DFT results

PBE0-D3(BJ)//ωB97X-D3(BJ) gives the gas-phase dissociative ionization e⁻ + GaMe(vinyl) → Ga(vinyl)⁺ + CH3 + 2 e⁻ (remark: not checked against measurements) a thermochemical threshold energy at 0 K of 9.20 eV.

B3LYP-D4/C-PCM with no outer waters predicts that the aqueous species Zn(C$_3$H$_2$O$_4$)$_2$(H$_2$O)²⁻ (trigonal bipyramidal, singlet, ligand bound by 4 carboxyl O; ligand, in any protonation state: malonate) has a shortest bond length from Zn to the ligand's carboxyl O of 2.019 Å, a longest bond length from Zn to the ligand's carboxyl O of 2.060 Å and a bond length from Zn to water of 2.115 Å.